Simulation summary

| compound | symmetry | system | theory | remark | result |
|---|---|---|---|---|---|
| LaSc₅O₉ | Cm, monoclinic | -2.4% uniaxial strain along [010], other dimensions held | PBEsol | - | lowest optical phonon frequency at Γ (imaginary shown as negative) 100.8 cm-1; average ε∞ 5.078; mean long-wavelength refractive index 2.253 |
| SrCaPdGa | Amm2, orthorhombic | - | HISS | - | density of states within about 0.2 eV of the Fermi energy 0.476 states/eV per atom; average electron speed at the Fermi level 5.817 10⁵ m/s |
| MgGa₃ | Pm3̄m, cubic | - | HSE06 | - | V/N 18.2 Å^3/atom |
| AuCd2Ga | R3m | - | r²SCAN | - | density of states within about 0.2 eV of the Fermi energy 0.323 states/eV per atom; average electron speed at the Fermi level 11.22 10⁵ m/s; Drude plasma energy ħω_p averaged over directions 7.425 eV; Drude plasma frequency for light polarized in the basal plane 7.464 eV; Drude plasma energy ħω_p along the c axis 7.346 eV; ρ × λ (directional average) 11.06 10⁻¹⁶ Ω m² |
| ZrSn₂Se₆ | R3̄, rhombohedral | - | rVV10 | without LO-TO splitting | highest optical phonon frequency at Γ 218 cm-1 |
| Sc2InN3 | Immm | +2% uniaxial strain along [100] | r²SCAN | - | lattice constant a 3.302 Å; b 4.537 Å; cell length c 9.630 Å; calculated density 5.679 g cm⁻³; mean NN distance 2.251 Å; minimum distance from Sc to its nearest neighbors 2.242 Å |
| LiZrCu4 | F-43m | - | HSE06 | - | E_form -0.05 eV atom⁻¹ |
| orthorhombic CuGeO₃ | - | -0.5% uniaxial strain along [010] | PBEsol+SOC | not the ground state | maximum local spin moment 0.613 Bohr magnetons; maximum absolute m_orb over all atomic sites 0.057 Bohr magnetons |
| ordered In₀.₂Ga₀.₆Al₀.₂Sb | R3m, rhombohedral | -2% biaxial strain in the (0001) plane | r2SCAN+SOC | - | V/N 29.3 Å^3/atom |
| BaY | Cmmm, orthorhombic | - | HSE06 | - | E_form 0.33 eV atom⁻¹ |
| Ta₃WMo₂ | P4/mmm, tetragonal | - | WC | - | density of states within about 0.2 eV of the Fermi energy 0.699 states/eV per atom |
| PbSnS2 | P63mc | - | r2SCAN+rVV10 | - | E_form -0.48 eV atom⁻¹ |